1. ordered NbAs₀.₂₅P₀.₇₅ (space group C2, no. 5), -2% isotropic strain within the (001) plane: PET-OMat-S (machine-learned potential) mean atomic volume 16 A^3/atom